EuBaO2 (R-3m, rhombohedral) / r²SCAN / theoretical band-gap energy: 0.00 eV
L12 Ni3Ti / GGA-PBE / theoretical band-gap energy: 0.00 eV
SnPbIr (F-43m, cubic) / r²SCAN / theoretical band-gap energy: 0.00 eV
K4Ti2(PO4)F9 (P21/c) / DD-r2SCANH / theoretical band-gap energy: 7.83 eV
BiRbF6 (R-3, rhombohedral) / DD-r2SCANH with spin-orbit coupling / theoretical band-gap energy: 8.56 eV
GaCuCl4 (P-43n, cubic) / DD-r2SCANH with spin-orbit coupling / theoretical band-gap energy: 6.47 eV
RbSiN2H (Pca2_1, orthorhombic) / r2SCAN+rVV10 / theoretical band-gap energy: 3.78 eV
RhNiBa3 (R3m, rhombohedral) / r2SCAN+rVV10 / theoretical band-gap energy: 0.00 eV